Computed values

the reaction Ru(dmbd)(CO)* → Ru(CO)* + dmbd* on Ru(10-11), dmbd: 2,3-dimethylbutadiene; RPBE//rev-vdW-DF2 (remark: this method puts whole depositions too far uphill); ΔE of reaction with adsorbates at infinite separation -0.09 eV